Within PET-MAD-S 1.6 (machine-learned potential), ZnPt6La2 (space group P-3m1) is found to have a volume of 19 A^3/atom.
Within r2SCAN, the point defect Cu_Cd in ZnCd2MgO4 (space group C2/m) (1 out of 8) is found to have a substitutional energy of 1.5 eV.
Within HISS, Ir5VNb4 (space group P4/mmm) is found to have a DOS near EF (about ±0.2 eV) of 0.631 states/eV per atom.
Ru2Ca2O7 (space group I4_1/amd) was studied in rev-vdW-DF2, where its DOS near EF (about ±0.4 eV) equals 0.653 states/eV per atom.
the Hf4C2AsSe (11-20) surface (space group P-6m2) (thickness t = 8.5 Å) was studied in r2SCAN, where its theoretical bandgap energy equals 0.0 eV.
Within r²SCAN+D3(BJ), the point defect Zr_Re (q = 0) in ReZrSe4 (space group P-1) (36-atom simulation cell) is found to have a DOS near EF (about ±0.4 eV) of 0.365 states/eV per atom.
A neutral Cr vacancy (6-fold site) in MgCr5S8 (space group I-4m2) (28-atom cell, from the pure elements) was studied in PBEsol, where its E_f equals 2.4 eV.
Within MACE-MPA-0 (machine-learned potential), a neutral Ga vacancy in Cr2GaC (space group R-3m) (28-atom cell, from the pure elements) is found to have an E_f of 1.8 eV.
Within LDA, a sheet of CoTeI (space group P21/m) (1 layer) (remark: doubtful: it includes the strain energy of another functional's geometry) is found to have a formation energy from the elements of -0.3 eV/atom.
K2Sb2SeTe3 (space group P1) was studied in r²SCAN+D3(BJ)-ATM, where its theoretical largest energy gap near the Fermi level equals 1.103 eV and its theoretical highest occupied to lowest unoccupied eigenvalue gap equals 1.103 eV.
The point defect As_Ge (next to 2 Ge and 2 Si) in Sn3Ge4Si5 (space group Pm) (1 out of 8) was studied in r²SCAN+SOC, where its DOS near EF (about ±0.4 eV) equals 0.131 states/eV per atom.
In4GaAs2Sb3 (space group Imm2) was studied in r²SCAN+D3(BJ) (remark: doubtful: it includes the strain energy of another functional's geometry), where its formation energy from the elements equals -0.2 eV/atom.
the In4P3As (11-20) surface (space group P3m1) (thickness t = 4.2 Å) was studied in SOGGA, where its valence band maximum below the vacuum level equals 5.5 eV.
Within PBEsol+SOC, the PtFeMnTi (1 1 0) surface (space group F-43m) (thickness t = 4.2 Å) (remark: doubtful) is found to have a surface energy σ of 2.2 J m⁻².
Within TM, Yb2Co3NiSi4 (space group C222) (remark: doubtful: it includes the strain energy of another functional's geometry) is found to have a formation energy from the elements of -0.8 eV/atom.
The (100) surface of BaUTe4 (space group C2/m) (6.1 Å film) was studied in PBEsol+SOC (remark: doubtful), where its net magnetic moment μ equals 0.3 μB per atom.
The point defect Cl_Se (site 1 of 4) in 4H-niobium diselenide (space group P-6m2) (1 out of 24) was studied in r²SCAN+D3(BJ), where its unit-cell parameter a equals 3.451 angstrom, its lattice parameter c equals 25.36 angstrom, its doped-site bond distance d_avg, averaged over the 3 nearest neighbours equals 2.563 angstrom and its relative variation of the volume per atom equals 0.109 %.
The point defect W_Ta in L12 Co3Ta (25% W-doped) was studied in PBEsol+DMFT, where its maximum long-time d-shell magnetic moment in the paramagnetic phase equals 0.208 μB and its largest instantaneous d-shell moment m_inst equals 1.440 μB.
Ti2EuBaO5 (space group I4mm) was studied in HSE06 (remark: doubtful: it includes the strain energy of another functional's geometry), where its formation energy from the elements equals -2.9 eV/atom.
Within PBEsol, the Ag2ClBr (0 1 0) surface (space group Fmm2) (thickness t = 11.8 Å) is found to have a conduction band minimum below the vacuum level of 4.4 eV.
Within BEEF-vdW, the point defect F_B in AlB2-type magnesium diboride (space group P6/mmm) (1 out of 48) (remark: doubtful: it includes the strain energy of another functional's geometry) is found to have a substitutional energy of -1.4 eV.
Sb substituting for V in V (space group Im-3m) (1 in 32) was studied in r2SCAN, where its substitutional energy equals -0.9 eV.
Within MACE-MPA-0 (machine-learned potential), ScTa2Ga4 (space group I4/mmm) is found to have a second-order elastic constant C44 of 49.30 GPa, a Poisson's ratio from the Hill-averaged bulk and shear moduli of 0.290, a longitudinal acoustic velocity (polycrystalline average) of 4.640 km/s, a polycrystalline shear wave velocity of 2.522 km/s and an elastic Debye temperature θD of 324.4 K.
Within r2SCAN, the (10-11) surface of Eu2O2S (space group P-3m1) (8.9 Å film) is found to have a net magnetic moment μ of 2.4 μB per atom.